{"compound": "alpha-Al2O3", "space_group": "R-3c", "system": "Ca on Al's site next to Si on Al's site, charge -1, spin 1/2, about C1 symmetry, nucleus: O with 1 Si at 1.72 Å and 3 Al at 1.90 to 2.06 Å, 1.72 Å from the atom with the most spin", "method": "HSE06", "remark": "this charge is never the stable one", "local p-channel spin population (PAW-sphere projection) [electrons]": 0.026}
{"compound": "monoclinic hafnia", "system": "osmium atom occupying a hafnium lattice site (Os_Hf), charge +1, spin 3/2, about C1 symmetry, nucleus: O with 3 Hf at 2.06 to 2.13 Å, 2.77 Å from the atom with the most spin", "method": "HSE06", "local p-channel spin population (PAW-sphere projection) [electrons]": 0.024}